DFT results

We ran PBEsol on a tellurium-for-phosphorus substitution (Te_P) (9-fold site) in hexagonal Ca2Ni12P7 [P-6] (1 in 14) (remark: doubtful: the average over energy may be far from the value at the Fermi level itself, and can even change the other way) and found that its DOS within ~0.4 eV of EF is 0.543 states/eV per atom.